AuCuIn4 (space group P4/mmm) by HSE06 hybrid DFT -> electronic density of states near the Fermi level (within about 0.2 eV) 0.298 states/eV per atom
magnesium platinum oxide MgPt₃O₈ (space group R3̄m) by DFT-LDA -> elastic stiffness coefficient c44 12.28 GPa, ν_VRH 0.276
K₃NbO₂S₂(110) (space group Fmm2), 13.7 Å thick layer by HSE06 hybrid DFT -> CBM depth below vacuum 2.02 eV
La-Mo-Ir compound LaMo₂₃Ir₈ (space group I4̄m2) by DFT (PBEsol) (remark: doubtful: the cell's symmetry or starting geometry may have kept it from a lower structure) -> electronic density of states near the Fermi level (within about 0.4 eV) 1.107 states/eV per atom
Y3Co2Ni (space group P4/mmm) by HSE06 hybrid DFT -> theoretical band gap Eg 0.00 eV
face-centered cubic rhodium metal, substitutional Pb (Pb_{Rh}), substitution level 1/27 by vdW-DF3-opt2 -> electronic density of states near the Fermi level (within about 0.4 eV) 1.472 states/eV per atom
calcium platinum phosphide CaPt₃P (space group Pm), neutral P-site vacancy (V_{P}), 30-atom cell, chemical potentials of the pure elements by r2SCAN meta-GGA -> energy of formation 2.29 eV
In₂TeMoO₈(010) (space group Cmmm), 6.9 Å thick layer by r2SCAN+D3(BJ)-ATM -> valence band maximum below the vacuum level 5.76 eV
zirconium titanium indium selenide Zr₃TiIn₃Se₈ (space group R3̄m), neutral Se-on-Zr antisite (Se_{Zr}), supercell size: 30 atoms by DFT-LDA -> electronic density of states near the Fermi level (within about 0.4 eV) 0.378 states/eV per atom
cadmium mercury telluride Cd₅HgTe₆ (space group R3), neutral Te-site vacancy (V_{Te}) (site 3 of 4), supercell size: 24 atoms by PBE0 -> theoretical widest DOS gap near the Fermi level EF 1.906 eV, theoretical gap between the highest occupied and lowest unoccupied levels 1.906 eV
Sc₂Bi₃SbTe₉ (space group P1), neutral Bi-site vacancy (V_{Bi}) (site 3 of 3), supercell size: 30 atoms by rVV10 (remark: doubtful: the moment doesn't fit the electron count, so bands are partly filled on this k-mesh) -> total spin moment ms of the cell 0.671 Bohr magnetons, largest local spin magnetic moment μ_spin 0.135 Bohr magnetons
Mg-La-Sn compound MgLaSn (space group I4/mmm), (100) facet, 6.8 Å thick layer by r2SCAN+SOC -> WF 3.28 eV
FrVTe2 (space group C2/c), (001) surface, 8.5 Å film by HISS (remark: doubtful: this k-mesh is coarse for a metal) -> valence band maximum below the vacuum level 5.23 eV
Hf₃Ta₂S₃Se₇ (space group P3m1), neutral S-site vacancy (V_{S}) (site 1 of 3), supercell size: 45 atoms by r2SCAN+D3(BJ) -> electronic density of states near the Fermi level (within about 0.4 eV) 0.295 states/eV per atom
Ti-Rh compound Ti₃Rh (space group Cmcm), (001) facet, 17.5 Å thick layer by rVV10 -> electronic density of states near the Fermi level (within about 0.2 eV) 1.162 states/eV per atom
Fe3CoNi (space group R3m) by PET-OMat-S (machine-learned potential) (remark: not the ground state) -> elastic stiffness coefficient c11 215.4 GPa, elastic stiffness coefficient c12 140.1 GPa, elastic stiffness coefficient c13 98.11 GPa, elastic stiffness coefficient c33 299.8 GPa, elastic stiffness coefficient c44 -93.05 GPa